{"formula": "AlCu2O4Sc", "sg": "P2/m, no. 10", "xc": "PBE", "static dielectric constant": 12}
{"formula": "rutile niobium dioxide", "sg": "P4_2/mnm, no. 136", "xc": "PBEsol", "electronic density of states at the Fermi level N(E_F) [states/eV per atom]": 0.517}
{"formula": "BiI6Sb", "case": "two-dimensional structure, -2% uniaxial strain along the shortest lattice vector", "xc": "PBE", "E_vac − E_CBM [eV]": 4.0}
{"formula": "CuMgO2", "sg": "Amm2, no. 38", "xc": "PBE", "mean atomic volume [Å³/atom]": 10}
{"formula": "MoPtTe4", "sg": "P-6m2, no. 187", "xc": "rev-vdW-DF2", "mean atomic volume [Å³/atom]": 25}
{"formula": "ordered Zr0.5Ti0.5Si2", "sg": "P2/c, no. 13", "xc": "SevenNet-0 (machine-learned potential)", "E_f [eV per atom]": -0.6}
{"formula": "Pb5S4Se", "sg": "I-4m2", "xc": "RPBE", "calculated smallest direct gap [eV]": 1.029}
{"formula": "FeAs", "sg": "P63/mmc", "case": "on the lattice of FeSb", "xc": "MACE-MPA-0 (machine-learned potential)", "remark": "without LO-TO splitting", "ω_max(Γ) [cm-1]": 168}
{"formula": "CO4Sn", "sg": "Cc, no. 9", "case": "+2% biaxial strain in (001), no Poisson relaxation", "xc": "PET-MAD-S 1.6+D3(BJ) (machine-learned potential)", "strain energy [meV atom⁻¹]": 3.833, "mean in-plane stress σ_∥ (positive = tensile) [GPa]": 2.474}
{"formula": "GeSiTi", "sg": "C2/m, no. 12", "case": "biaxially strained by -1.2% in the (001) plane", "xc": "revTPSS", "calculated band-gap energy [eV]": 0.0}
{"formula": "FeGe2LaPd", "sg": "F222, no. 22", "case": "biaxially strained by -0.8% in the (001) plane", "xc": "PET-OMat-S (machine-learned potential)", "mean atomic volume [Å³/atom]": 19}
{"formula": "Mg2O6SiSn", "sg": "R3, no. 146", "xc": "PBE+D3(BJ)", "c33 [GPa]": 259.4, "c44 [GPa]": 80.51, "polycrystalline Poisson's ratio ν (Hill average)": 0.257, "polycrystalline longitudinal sound velocity [km/s]": 7.794, "polycrystalline shear wave velocity [km/s]": 4.460, "Debye characteristic temperature from elastic data [K]": 683.4}